Crystal	Space group	System	Theory	Remark	Result
tetragonal intermetallic WFePt2	P4/mmm, tetragonal	(110) surface, 7.7 Å slab	r2SCAN	-	mean distance to the closest neighbouring atom 2.638 Å; height difference between the highest and lowest nuclei in the film 5.738 Å; minimum nearest-neighbour distance 2.599 Å
orthorhombic intermetallic Pt4Zn3Au	Fmm2, orthorhombic	-	PET-OMAD-S (machine-learned potential)	-	bulk elastic modulus 190 GPa
Al7P4As2Sb	R3m	neutral P vacancy (site 3 of 4), 56-atom cell	LDA	doubtful	cell spin magnetic moment 0.333 μ_B; largest local magnetic moment (spin contribution) 0.072 μ_B
tetragonal NbW2Ge2Si4	I4mm, tetragonal	(110) surface, 4.6 Å slab	HSE06	doubtful: it includes the strain energy of another functional's geometry	surface energy γ 2.17 J m-2
Sr3Nb2O7	I4/mmm	-	LDA	-	density of electronic states g(E) within roughly 0.4 eV on either side of the Fermi level 0.229 states/eV per atom
triclinic MgCd2Hg4Te7 (magnesium cadmium mercury telluride)	P1, triclinic	point defect In(Hg) (site 2 of 4), on 1 of 8 sublattice sites	revTPSS	doubtful: it includes the strain energy of another functional's geometry	energy of substitution 0.10 eV
hexagonal intermetallic YNiZn4	P-6m2, hexagonal	-	MACE-MPA-0 (machine-learned potential)	-	elastic stiffness c44 55.84 GPa; ν_VRH 0.261
rhombohedral FrRuF6 (francium ruthenium fluoride)	R-3m, rhombohedral	(11-20) surface, 8.1 Å slab	HSE06	-	surface energy γ 0.07 J m-2